1. C13H11BrN2O3S [P21]: r2SCAN+rVV10 energy of formation -0.18 eV/atom